Simulation summary

Q: What does PBEsol ΔSCF on r2SCAN+rVV10 geometries give for a surface Hf atom (bonded to 6 O, and to O of the adsorbate; 1.6 Å below the adsorbate-free surface's top heavy atom; one of 2 alike) beside intact adsorbed Si(OEt)4 on hydroxylated m-HfO2(-111) with terminal and bridging OH coverages of 2.3 and 2.3 nm⁻² (adsorbed at an areal density of 0.76/nm²) (remark: its lab check passed, but had no case like this; less sure for a transition metal in a compound)?
A: The XPS chemical shift of Hf 4f7/2 from the substrate component is -0.02 eV.

Q: What does r2SCAN+rVV10 give for a free-standing (-111) slab of monoclinic (P21/c) Hf0.5Zr0.5O2 with 2 cation layers (hafnium and zirconium occupying alternate planes, 4 H2O added to each face of the 44 Å² cell) (remark: this method missed its lab check)?
A: The γ_surf (mean of both faces, relative to the crystal and free H2O at 0 K) is -0.40 J/m2 and the E_ads per H2O on the clean slab (negative if exothermic) is -1.224 eV.

Task: estimate the r2SCAN+rVV10//rev-vdW-DF2 result for the decomposition of CCCC* into 2 C2* over the Ru/Si-terminated (110) surface of RuSi in the CsCl structure (remark: not checked against measurements; the surface itself rearranges).
Answer: energy change of the surface reaction, each species adsorbed on its own 0.39 eV

Task: estimate the r2SCAN on r2SCAN+rVV10 geometries result for a surface Al atom (bonded to 2 F and 3 O, and to Cl of the adsorbate; 3.3 Å below the adsorbate-free surface's top heavy atom) beside intact adsorbed TiCl4 on Al2O3 (amorphous, 7.2 surface F per nm²) (adsorbed at an areal density of 0.90/nm²) (remark: one small patch, and a learned potential made the glass; the surface is metastable, as it has a lower form; partly dissociated, with a bond stretched by over 18%; a bond of the surface opens).
Answer: ground-state partial charge on Al from Bader analysis 2.52 e and QTAIM charge of Al in the presence of the core hole, including the hole's charge 2.96 e

Task: estimate the DFT-PBEsol result for perovskite CaTiO3 with 1 Nb for Ti and 1 N for O in 8 formula units (lowest arrangement found, stress-free, space group P1, pseudocubic axes a ≤ b ≤ c) (remark: the same calculation in PBEsol on the r2SCAN+rVV10 structure missed its lab check).
Answer: ε_∞,aa 6.17, ε_∞ along b 6.17 and cc component of the high-frequency dielectric tensor ε_∞ 6.46

Q: What does DFT (r2SCAN) give for a C–H defect pair (C_O–H_i) in beta-Ga2O3 (space group C2/m, #12) (charge +1, at a 3-fold site of O, C1 symmetry, atom: the defect's C, with 1 O and 3 Ga as neighbours)?
A: The Einstein wavenumber ν̃_E in the stiffest direction with the remaining atoms held fixed is 798 cm^-1, the ν̃_E (intermediate-stiffness axis, all other atoms fixed) is 734 cm^-1 and the Einstein wavenumber along the softest principal axis (all other atoms fixed) is 577 cm^-1.

Task: estimate the DFT (r2SCAN) result for a free-standing 1.78 nm thick (110) film of Mo (space group Im-3m) (8 atomic layers, with 7.1 N atoms/nm² adsorbed in an ordered layer on the top face).
Answer: DOS(E_F) normalised by the number of atoms in the conductor 0.604 states/(eV atom)

Task: estimate the transition-state theory on PBE0-D3(BJ) result for the gas-phase reaction InCl2(NHMe) → InHCl2 + HN=CH2 (remark: not checked against measurements).
Answer: common logarithm of the unimolecular rate coefficient in the high-pressure limit (s⁻¹), 200 °C -5.5, common logarithm of the unimolecular rate coefficient in the high-pressure limit (s⁻¹), 300 °C -2.3 and common logarithm of the unimolecular rate coefficient in the high-pressure limit (s⁻¹), 400 °C 0.0

Task: estimate the hybrid DFT (HSE06) result for Al,Ge-codoped t-Hf0.5Zr0.5O2 (P42/nmc) with 6.25% Al and 3.12% Ge on the cation sublattice and 1.56% of O sites vacant for charge compensation (fully relaxed Zr15Hf14Al2GeO63 supercell, one special quasi-random structure) (remark: not checked against measurements; the tetragonal cell is distorted, and is tetragonal only on average).
Answer: mean electronic dielectric constant 4.43

Task: estimate the r2SCAN+rVV10 result for the reaction Si-C + H2 → Si-H + H-C of one molecule with one Si-C bond in amorphous SiBCN network in which 8% of the atoms are hydrogen (simulation cell Si28B24N54C8H10) (mean value for 3 representative bonds) (remark: barely checked against measurements; the glass is a bond-switching model; this glass's gap and easiest reactions may be those of defects; probably about 0.2 eV too low, to judge by coupled cluster on molecules; many such bonds gave no path).
Answer: relative TS energy ΔE_TS (w.r.t. the gas-phase reactant and guest-free glass) 3.03 eV and energy barrier relative to the most stable pre-reaction complex at the bond 1.54 eV

Task: estimate the RPBE//rev-vdW-DF2 result for CH2CH2CH2C* → CHCH2CH2C* + H* on Ru(0001) (remark: not checked against measurements).
Answer: energy change of the surface reaction, each species adsorbed on its own -0.16 eV

Task: estimate the ωB97M(2)//PBE0-D3(BJ) result for the gas-phase reaction Zn(NMe2)2 + NH3 → Zn(NH2)(NMe2) + HNMe2 (remark: not checked against measurements; the barrier from the reactants' complex may be much higher).
Answer: Δ‡H (one step, 298 K, from separated reactants) 4.2 kJ mol⁻¹

Task: estimate the hybrid DFT (HSE06) result for P replacing Ga (PGa) in cubic AsGa (charge +1, spin 1/2, about C3v symmetry, nucleus: As with 1 P at 2.46 Å and 3 Ga at 2.48 to 2.49 Å, with the most spin, mean of 3 alike) (remark: the isotropic part lacks core polarization; in a test radical the isotropic part was over 25% off the all-electron value).
Answer: isotropic hyperfine coupling to arsenic-75 247 MHz and ⁷⁵As anisotropic HFCC (A∥ − A_iso)/2 51.8 MHz

Q: What does ωB97M-V without VV10//ωB97X-D3(BJ) give for gaseous MoMeF (name: fluoro(methyl)molybdenum)?
A: The net dipole moment is 2.62 D.

Task: estimate the r2SCAN+rVV10 with PBEsol's Born charges and ε∞ result for a rutile cell of 8 TiO2 formula units with 1 Ti replaced with Al and 1 Li inserted interstitially (lowest-energy configuration found, relaxed to zero stress, space group P1, ideal rutile axes with a ≤ b, single domain at 0 K and constant strain) (remark: this method missed its lab check; the cell is polar, so this may be a frozen ferroelectric's response; undoped rutile TiO2 comes out much too soft).
Answer: static relative permittivity ε_r (lowest principal value) 54.1, middle eigenvalue of the static dielectric tensor 70.8 and largest eigenvalue of the static dielectric tensor 101

Q: What does optB88-vdW//rev-vdW-DF2 give for CH3CH(CH3)NC(CH3)NC(CH3)CH3 on Cu(111) (remark: the same calculation in rev-vdW-DF2 missed its lab check)?
A: The chemisorption or physisorption energy (negative if bound) is -1.11 eV and the formation energy referenced to gas-phase CH4, NH3 and H2 is 6.67 eV.

Q: What does r2SCAN+rVV10 give for fluorinated rutile-phase TiO2(110) in a rearranged configuration with bridging and terminal fluorine, at an adsorbed HF loading of 5.2/nm² (1.15 nm² surface cell) (remark: a rebuilt layer, which a real surface needn't reach; from a provisional projection; sensitive to the slab's thickness)?
A: The back-bond strength as mean ICOHP before modification, O–Ti bonds that stay intact at surface O bonding to 1 added H is -3.32 eV and the ⟨ICOHP⟩ of intact O–Ti backbonds, after modification, surface O with 1 added H is -3.73 eV.

Q: What does r2SCAN+rVV10 give for the etch step (*Si)2(*SiH)SiF + HF(g) + H2O(g) → (*Si)2SiF2 + *SiH2 + H2O(g) (HF breaking the Si-Si dimer bond, with H2O as the proton's relay; biaxially strained by +2%) on H-terminated Si(100)-(2×1) (one H per dimer atom) (1.23 nm² surface cell)?
A: The zero-point correction ΔE_ZPE to the adsorption energy of the co-adsorbed reactant pair is 0.16 eV and the zero-point correction ΔE_ZPE to the energy of reaction from isolated reactants to isolated products is 0.04 eV.

Task: estimate the HSE06-D3//r2SCAN+rVV10 result for GaMe2(OiPr) adsorbed on α-cristobalite SiO2(101) with 4.9 single silanols per nm² (non-dissociative adsorption, θ = 0.61 nm⁻²) (remark: the same calculation in r2SCAN+rVV10 missed its lab check; counts from the monomer, though the vapour can be largely dimers).
Answer: E_slab+ads − E_slab − E_ads,free -1.43 eV

Q: What does DD-PBE0 + transition-state theory with r2SCAN prefactors give for hydrogen-occupied oxygen vacancy (one H) in a-In-Ga-Zn-O, metal atomic ratio In:Ga:Zn = 1:1:4 (site-averaged) (remark: a learned potential made the glass; not checked against measurements; in r2SCAN it would probably ionise first at some sites)?
A: The log10 of the hop rate (s⁻¹) for the lowest-barrier H jump between metal atoms, charge state +1, 100 °C is -11.6, the log10 of the hop rate (s⁻¹) for the lowest-barrier H jump between metal atoms, charge state +1, 250 °C is -4.5 and the log10 of the hop rate (s⁻¹) for the lowest-barrier H jump between metal atoms, charge state +1, 400 °C is -0.5.

Q: What does DFT (r2SCAN) give for a free-standing [110] nanowire (d = 0.55 nm) of Al3Sc (space group Pm-3m, #221) (wire stoichiometry Al6Sc2, 8 atoms in the 1D unit cell, temperature 300 K, axial current flow) (remark: not checked against measurements; another spin state competes)?
A: The conductance in the ballistic limit is 3.38 G₀, the ballistic conductance normalised to cross-sectional area is 1.11 ×10¹⁵ S/m², the ratio of ballistic conductance per cross-sectional area to that of the bulk is 1.94 and the conductivity relative to bulk at the same constant relaxation time is 1.58.

Q: What does PBEsol (partly with r2SCAN force constants) + T-matrix and Boltzmann transport give for As at an interstitial site (As_i) in c-BN (q = -1, n_def = 1 × 10²⁰ cm⁻³, no scattering by free carriers) (remark: the same calculation in r2SCAN missed its lab check on dopants that give free carriers; the defect's scattering is probably a little low; from a small supercell, whose images affect the defect strongly)?
A: The ⟨τ_ph-def⁻¹⟩ at 3 THz (IFC perturbation only) is 0.44 ns⁻¹, the ⟨τ_ph-def⁻¹⟩ at 4 THz (IFC perturbation only) is 1.6 ns⁻¹, the ⟨τ_ph-def⁻¹⟩ at 6 THz (IFC perturbation only) is 18 ns⁻¹, the ⟨τ_ph-def⁻¹⟩ at 8 THz (IFC perturbation only) is 190 ns⁻¹, the ⟨τ_ph-def⁻¹⟩ at 12 THz (IFC perturbation only) is 200 ns⁻¹ and the ⟨τ_ph-def⁻¹⟩ at 16 THz (IFC perturbation only) is 160 ns⁻¹.

Task: estimate the HSE06 on r2SCAN geometries result for an In atom (neighbours O at 2.09, 2.13, 2.14, 2.16 and 2.17 Å; nearest metal Zn at 3.05 Å; 5.27 Å from the defect) at an O vacancy (charge +1; the missing O was bonded to 2 In and 2 Zn; nearest metals In at 1.8 Å, Zn at 2.3 Å, In at 2.6 Å, Zn at 3.2 Å and Zn at 3.3 Å) in amorphous oxide of In and Zn in the atomic ratio 1:3 (remark: a learned potential made the glass; it may ionize in a larger cell; this form is never the stable one in HSE06).
Answer: N_s↑ − N_s↓ in the atom's PAW sphere 0.003 electrons, spin-up minus spin-down p occupancy of the atom's PAW sphere 0.002 electrons and local d spin magnetization in the PAW sphere 0.000 electrons

Task: estimate the HSE06 ΔSCF on r2SCAN geometries result for a Ga atom (neighbours O at 1.82, 1.83, 1.87 and 1.89 Å; nearest metal In at 3.01 Å; 2.6 Å from the defect) at interstitial H (charge +1; as a hydroxyl; nearest metals Zn at 2.4 Å, Zn at 2.5 Å, Zn at 2.6 Å, Ga at 2.6 Å and In at 2.6 Å) in non-crystalline InGaZnO4 formed by cooling at 270 kelvin per picosecond (remark: not checked against measurements; a learned potential made the glass; without the cell's charged background, about 0.2 eV higher per unit of positive charge).
Answer: Ga 2p core-level binding energy shift relative to the Ga average in the defect-free film -0.12 eV